freestanding (001)-oriented tetragonal ZrO2 (P42/nmc) thin film with a thickness of 6 cation layers, indexed on a 3.6 × 3.6 × 5.2 Å cell, at -1.5% biaxial strain, bare
functional: r2SCAN+rVV10
remark: not checked against measurements
σxx of the identically strained bulk (x ∥ 5.01 Å in-plane lattice vector, tensile > 0): -9.18 GPa
normal stress in the film plane at 90° to the 5.01 Å cell edge for bulk material under identical strain (compression negative): -9.18 GPa
absolute in-plane shear stress of the equally strained bulk along the 5.01 Å lattice vector: 0.04 GPa
surface stress along the 5.01 Å cell edge (tensile positive): 2.79 N/m
surface stress component perpendicular to the 5.01 Å axis (positive in tension): 2.79 N/m
magnitude of the surface stress fxy (x along the 5.01 Å cell edge): 5.78 N/m